Simulation summary

## amorphous InGaZnO4, Zn atom (bonded to 3 O and 1 H; to 4 O without the defect; 1.65 Å from the defect) at an O vacancy holding one H (charge -1; as H on metal; the missing O was bonded to 2 In and 2 Zn; nearest metals Zn at 1.8 Å, Zn at 2.0 Å, In at 2.1 Å, In at 2.6 Å and Zn at 3.8 Å)
LAK on r2SCAN geometries results
remark: such values missed their lab check; a learned potential made the glass; it may ionize in a larger cell; metals trap two of the electrons, and in HSE06 such forms are almost never as stable as charge +1; the sign means little, as η is near 1
C_Q(⁶⁷Zn): 20.8 MHz

## amorphous oxide of Ga and Zn in the atomic ratio 1:5, O atom (bonded to 4 Zn; 2.80 Å from the defect) at an O vacancy (charge +2; the missing O was bonded to 1 Ga and 2 Zn; nearest metals Zn at 1.8 Å, Zn at 1.8 Å, Ga at 2.9 Å, Zn at 3.1 Å and Zn at 3.5 Å)
HSE06 on r2SCAN geometries results
remark: such values missed their lab check; a learned potential made the glass
¹⁷O quadrupole coupling C_Q (eQV_zz/h): -2.55 MHz

## wurtzite AlN in P63mc, Be on Al's site next to C on N's site, in its lowest form at each charge
DD-r2SCAN results
remark: not checked against measurements
minimum principal component of the elastic dipole tensor for q = 0 (positive = expansive): 0.8 eV
intermediate eigenvalue of the elastic dipole tensor in charge state 0 (positive for lattice expansion): 1.3 eV
largest eigenvalue of the defect force-dipole tensor at charge 0 (positive when the defect expands the lattice): 2.8 eV

## cubic NiSi2 in Fm-3m, No. 225, vacancy-mediated Pd diffusion, substituting for Si, as a complex with a vacant Si site
optB86b-vdW on r2SCAN geometries results
remark: the same calculation in r2SCAN missed its lab check; a lower, disordered structure isn't counted; may not be converged with the cell's size
diffusion activation energy at constant vacancy concentration: 1.81 eV

## reaction Co(tmeda)(CH3)Cl* → Co(tmeda)Cl* + CH3* on Co(0001), tmeda: tetramethylethylenediamine
rev-vdW-DF2 results
remark: this method puts whole depositions too far uphill; a pose with a barely broken bond is lower
energy of reaction with all species adsorbed separately: -0.68 eV

## cubic Au in Fm-3m, No. 225, vacancy-mediated Os diffusion, substituting for Au, as a complex with a vacant Au site
optB86b-vdW on r2SCAN geometries results
remark: not checked against measurements; a moment differs between the k-meshes
migration barrier in all three dimensions: 1.65 eV
solute–vacancy binding enthalpy at 0 K (positive when the pair is bound): 0.03 eV

## Sc-doped m-Hf0.25Zr0.75O2 (P21/c), 12.5 cat% Sc, with 3.12% compensating O vacancies, no applied stress, one SQS realization with cell contents Zr21Hf7Sc4O62
r2SCAN+rVV10 results
remark: not checked against measurements
mean electronic dielectric constant: 4.70

## non-crystalline In–Ga–Zn oxide with [In]:[Ga]:[Zn] = 2:1:3, O atom (bonded to 1 Ga and 3 Zn at 1.85 to 2.06 Å), quenched, defect-free, sample ID 3
r2SCAN meta-GGA results
remark: such values missed their lab check; a learned potential made the glass
¹⁷O quadrupole coupling C_Q (eQV_zz/h): -2.87 MHz
quadrupolar asymmetry parameter ηQ: 0.64

## reaction AlBr* → Al* + Br* on Al-terminated D023-ZrAl3(110)
RPBE//rev-vdW-DF2 results
remark: this method puts whole depositions too far uphill
energy of reaction with all species adsorbed separately: -0.30 eV

## clean Ir(111) surface, band of the symmetric Ir-Si stretch of SiH bonded to three Ir (mixed with the bend of IrH bonded to 9 Ir and Si; 2 modes per cell) at the reacting site after the step SiH2Cl* → SiH2* + Cl* (earlier: SiH2Cl2 dissociates at its bond to Cl), 1.0 nm² per periodic cell
r2SCAN+rVV10 results
remark: not checked against measurements; one H had left the Si atom beforehand, which the equation doesn't show; the product may have lower forms
infrared intensity per cell for polarization perpendicular to the surface: 4.1 km/mol

## Hf on W's site in amorphous Ru46W28N26, mean over sites
RPBE on r2SCAN geometries results
remark: not checked against measurements; a learned potential made the glass; only 2 sites gave a value; sites were chosen for an easy hop of the host's atom
E_bind to an adjacent W vacancy (> 0 for attraction): -0.12 eV
vacancy exchange barrier with a neighboring W vacancy: 0.85 eV
excess activation energy of vacancy-mediated hopping over W's own (hop barrier difference less vacancy binding): -0.34 eV

## cubic Ni in Fm-3m, No. 225, A step (close-packed, with a square microfacet) on the (111) surface, vicinal (335), 7.8 Å terraces, step height 1 ML, no reconstruction, Ni site with CN = 10 for r_cut = 2.94 Å
DFT (PBEsol) results
outward displacement from the bulk position normal to the vicinal surface: 0.06 angstrom
average bond length change relative to bulk: 0.1 %
centroid of the occupied d-projected DOS with respect to EF: -1.86 eV
site-resolved magnetic moment: 0.66 Bohr magnetons

## dissociation of adsorbed CH2 into adsorbed CH and adsorbed H on the Si-terminated (011) surface of IrSi (b < a < c setting) precovered with 7.6 Si per nm², slab cell with a surface area of 1.57 nm²
harmonic transition-state theory on rev-vdW-DF2 results
remark: this method missed its lab check on clean surfaces' barriers
log10(kf/s⁻¹) at 200 °C: 0.7
log10(kf/s⁻¹) at 300 °C: 2.9
log10(kf/s⁻¹) at 400 °C: 4.4
log10 of the reverse rate coefficient in s⁻¹ per surface site at 300 °C, for unit coverages of the reacting species: -1.7

## gas-phase dissociative ionization e⁻ + SiPhCl2 → SiCl2⁺ + Ph + 2 e⁻
CCSD(T)//ωB97X-D3(BJ) results
remark: not checked against measurements
thermodynamic energy threshold E_thr at 0 K: 12.11 eV

## amorphous oxide of Ga and Zn in the atomic ratio 2:1, Ga atom (bonded to 4 O; 3.63 Å from the defect) at an O vacancy (charge 0; the missing O was bonded to 2 Ga and 1 Zn; nearest metals Ga at 1.4 Å, Ga at 1.7 Å, Zn at 2.3 Å, Ga at 3.1 Å and Ga at 3.1 Å)
HSE06 on r2SCAN geometries results
remark: such values missed their lab check; a learned potential made the glass
⁷¹Ga quadrupole coupling C_Q (eQV_zz/h): -18.0 MHz

## In-substituted CaTiO3 perovskite (2 In replacing Ti, 1 O vacancy, 8-f.u. cell), lowest-energy config. found, stress = 0, SG P1, pseudocubic a ≤ b ≤ c
r2SCAN+rVV10 results
remark: not checked against measurements; the cell is polar, so this may be a frozen ferroelectric's response; includes local shifts around the defects
P_ion (formal charges): 7.6 μC/cm²

## hydroxylated hexagonal La2O3(0001) (10.0 OH/nm²), adsorbed product of the step O-H* + O-Hf(C5H5)(NMe2)2* → (O)2Hf(C5H5)(NMe2)* + HNMe2 (earlier: HfCp(NMe2)3 binds at O-H and loses NMe2 as HNMe2), at a coverage of 0.83/nm²
r2SCAN on r2SCAN+rVV10 geometries results
remark: one of several forms of this termination; the surface is metastable, as it has a lower form; the product may have lower forms
adsorbate-induced vacuum level shift relative to the adsorbate-free surface: 0.34 eV

## orthorhombic MoN in Pnma, No. 62, Cl trapped at a vacancy of Mo, Cl in V_Mo (5 Mo, 6 N nearby), displaced host N, solution energy with vacancy formation, μ_Cl from Cl2(g), μ_Mo = elemental Mo
RPBE on rescaled r2SCAN geometries results
remark: not checked against measurements; the defect's cell may have distorted, which slightly raises its energy
solution energy without ZPE correction: 4.77 eV
heat of solution with the ZPE correction calculated in r2SCAN: 4.81 eV

## tetragonal (P42/nmc) Hf0.5Zr0.5O2 with Ca on 6.25% of the cation sites and compensating vacancies on 3.12% of the O sites, clamped to the polar phase's (001) plane at 0% biaxial strain, in its own lowest orientation, one quasi-random Hf15Zr15Ca2O62 cell
r2SCAN+rVV10 results
remark: the tetragonal cell is distorted, and is tetragonal only on average
average bond distance of Ca to its bonded neighbors: 2.363 angstrom

## amorphous oxide of In and Ga in the atomic ratio 3:1, In atom (bonded to 6 O; 2.59 Å from the defect) at interstitial H (charge -1; as a hydroxyl; nearest metals In at 2.6 Å, In at 2.6 Å, In at 3.0 Å, In at 3.0 Å and Ga at 3.2 Å)
r2SCAN meta-GGA results
remark: such values missed their lab check, which had only other elements; a learned potential made the glass; it may ionize in a larger cell; metals trap two of the electrons, and in HSE06 such forms are almost never as stable as charge +1; includes a lasting rearrangement of the glass
¹¹⁵In nuclear quadrupole coupling constant (C_Q): 189 MHz
quadrupolar asymmetry parameter ηQ: 0.82

## reaction Ru(CH2CHCHCH2)(PhEt)* → Ru(cyclo[C(CH2CH2)CHCHCHCHCH])(CH2CHCHCH2)* + H* on Ru(10-15) precovered with 11.8 H per nm², 1.69 nm² cell, PhEt: ethylbenzene
harmonic transition-state theory on rev-vdW-DF2 results
remark: this method missed its lab check on clean surfaces' barriers; may be too fast, as any rise to the separated fragments isn't counted
log10(reaction probability per collision from the gas) at 300 °C, site blocking by the layer ignored: 0.0

## α-cristobalite SiO2(101) surface with 4.9 single silanol groups per nm², N atom (in C6H18MoN3; bonded to 2 C and Mo; accepting an H bond from O; one of 3 alike) of the adsorbed product of the step O-H* + Mo(NMe2)4 → O-Mo(NMe2)3* + HNMe2, at a coverage of 0.61/nm²
HSE06 ΔSCF on r2SCAN+rVV10 geometries results
remark: not checked against measurements; the product may have lower forms
N 1s core-level BE shift referenced to N bonded to 2 C and Mo in the isolated Mo(NMe2)4 precursor: 0.72 eV

## hydroxyl-covered (0001) face of alpha-Al2O3 bearing 15.3 bridged OH groups per square nanometre, surface O atom (bonded to 2 Al, and to Si of the adsorbate; level with the adsorbate-free surface's top heavy atom; one of 2 alike) beside the adsorbed product of the step O-H* + O-SiCl3* → (O)2SiCl2* + HCl (earlier: SiCl4 binds at O-H and loses Cl as HCl), at a coverage of 0.73/nm²
PBEsol ΔSCF on r2SCAN+rVV10 geometries results
remark: its lab check passed, but had no case like this; the product may have lower forms
O 1s binding energy (referenced to the vacuum level of the adsorbate-free surface, calibrated to one measured line): 535.01 eV
oxygen 1s core-electron binding energy shift (ΔCEBE) from the same level in the substrate: 0.67 eV

## Gd-doped polar orthorhombic Hf0.75Zr0.25O2 (Pca2₁) with Gd on 6.25% of cation sites and charge-compensating vacancies on 1.56% of O sites, no applied stress, one SQS realization with cell contents Hf23Zr7Gd2O63
r2SCAN+rVV10 results
density ρ: 9.331 g/cm³
effective frequency of the polar phonons: 303 1/cm